## clean (-111)-oriented monoclinic ZrO₂ surface, Cl atom (bonded to Si; Cl-Si 2.21 Å) of intact adsorbed Si2Cl6, coverage 0.75 per nm²
r2SCAN ΔSCF on r2SCAN+rVV10 geometries results
remark: its lab check passed, but had no case like this; at best metastable, as a reacted form is lower
Cl 2p3/2 core-level binding energy (CLBE, from the surface's pre-adsorption vacuum level, aligned to one measured peak): 203.24 eV

## bare monoclinic HfO2(-111), Cl atom (bonded to 2 Hf of the surface) of reacted SiMeCl3 (split into CH3Cl2Si (on Hf and O) and Cl (on Hf)), coverage 0.76 per nm²
PBEsol ΔSCF on r2SCAN+rVV10 geometries results
remark: its lab check passed, but had no case like this; other products may be lower
Cl 2p3/2 core-level binding energy (CLBE, from the surface's pre-adsorption vacuum level, aligned to one measured peak): 203.64 eV

## α-cristobalite SiO₂(101) surface with 4.9 F atoms per nm², Cl atom (bonded to Ta; Cl-Ta 2.32 Å; one of 4 alike) of intact adsorbed TaCl5, coverage 0.61 per nm²
r2SCAN ΔSCF on r2SCAN+rVV10 geometries results
remark: its lab check passed, but had no case like this
Cl 2p3/2 core-level binding energy (CLBE, from the surface's pre-adsorption vacuum level, aligned to one measured peak): 205.07 eV

## bare α-Al2O3(0001), Cl atom (in Cl5W; bonded to W, and to Al of the surface; Cl-W 2.87 Å, Cl-surface Al 2.23 Å) of reacted WCl6 (split into Cl5OW (with O from the slab, on Al) and Cl (on Al)), coverage 0.73 per nm²
PBEsol ΔSCF on r2SCAN+rVV10 geometries results
remark: its lab check passed, but had no case like this; other products may be lower
Cl 2p3/2 core-level binding energy (CLBE, from the surface's pre-adsorption vacuum level, aligned to one measured peak): 203.85 eV

## clean (0001) surface of ruthenium, Cl atom (in Cl3Si; bonded to Si, and to Ru of the surface; one of 2 alike) of the adsorbed product of the step SiCl4 → SiCl3* + Cl*, coverage 0.99 per nm²
PBEsol ΔSCF on r2SCAN+rVV10 geometries results
remark: its lab check passed, but had no case like this; the product may have lower forms
Cl 2p3/2 BE (vs. E_F, one-point calibration to experiment): 199.18 eV

## clean wurtzite ZnO(10-10), Cl atom (in Cl2Si; bonded to Si; one of 2 alike) of the adsorbed product of the step SiCl3* → SiCl2* + Cl* (earlier: Si2Cl6 dissociates at its bond to SiCl3; SiCl3 = trichlorosilyl), coverage 0.75 per nm²
r2SCAN ΔSCF on r2SCAN+rVV10 geometries results
remark: its lab check passed, but had no case like this; the product may have lower forms
Cl 2p3/2 core-level binding energy (CLBE, from the surface's pre-adsorption vacuum level, aligned to one measured peak): 205.55 eV

## AlN(0001) slab with three F adatoms per four first-layer Al atoms, Cl atom (bonded to Si, and to Al of the surface) of intact adsorbed SiMe3Cl, coverage 1.00 per nm²
HSE06 ΔSCF on r2SCAN+rVV10 geometries results
remark: its lab check passed, but had no case like this; the slab has an unscreened polarization field; the slab's own field lowers the top's lines by roughly 0.55 eV against the substrate's; at best metastable, as a reacted form is lower; a bond of the surface opens
Cl 2p3/2 core-level binding energy (CLBE, from the surface's pre-adsorption vacuum level, aligned to one measured peak): 206.66 eV

## clean, dimerized Si₀.₅Ge₀.₅(100) with p(2x2) dimer buckling, Cl atom (bonded to Ta, and to Si of the surface) of intact adsorbed TaCl5, coverage 0.82 per nm²
PBEsol ΔSCF on r2SCAN+rVV10 geometries results
remark: its lab check passed, but had no case like this; one random arrangement of the alloy; partly dissociated, with a bond stretched by over 18%
Cl 2p3/2 core-level binding energy (CLBE, from the surface's pre-adsorption vacuum level, aligned to one measured peak): 204.18 eV

## bare GaAs(110) surface, Cl atom (bonded to Ga of the surface) of the adsorbed product of the step TiCl4 → TiCl3* + Cl*, coverage 0.74 per nm²
r2SCAN ΔSCF on r2SCAN+rVV10 geometries results
remark: its lab check passed, but had no case like this; the product may have lower forms
Cl 2p3/2 core-level binding energy (CLBE, from the surface's pre-adsorption vacuum level, aligned to one measured peak): 202.85 eV

## p(2×2)-O/Ir(111) (0.25 ML, fcc hollow), Cl atom (in Cl4Mo; bonded to Mo, and to Ir of the surface; Cl-Mo 2.81 Å, Cl-surface Ir 2.40 Å) of reacted MoCl5 (split into Cl4Mo (on Ir and O) and Cl (on Ir)), coverage 0.98 per nm²
PBEsol ΔSCF on r2SCAN+rVV10 geometries results
remark: its lab check passed, but had no case like this; other products may be lower
Cl 2p3/2 BE (vs. E_F, one-point calibration to experiment): 197.67 eV

## hydroxyl-covered hexagonal La₂O₃(0001) bearing 10.0 OH groups per square nanometer, Cl atom (in Cl4Ta; bonded to Ta; one of 4 alike) of the adsorbed product of the step O-H* + TaCl5 → O-TaCl4* + HCl, coverage 0.83 per nm²
r2SCAN ΔSCF on r2SCAN+rVV10 geometries results
remark: its lab check passed, but had no case like this; one of several forms of this termination; the surface is metastable, as it has a lower form; the product may have lower forms; a little less sure, as it converged slowly
Cl 2p3/2 core-level binding energy (CLBE, from the surface's pre-adsorption vacuum level, aligned to one measured peak): 203.71 eV

## bare Ge(100), with buckled dimers (p(2×2)), Cl atom (bonded to Mo, and to Ge of the surface; one of 4 alike) of intact adsorbed MoOCl4, coverage 0.78 per nm²
r2SCAN ΔSCF on r2SCAN+rVV10 geometries results
remark: its lab check passed, but had no case like this; at best metastable, as a reacted form is lower
Cl 2p3/2 core-level binding energy (CLBE, from the surface's pre-adsorption vacuum level, aligned to one measured peak): 203.94 eV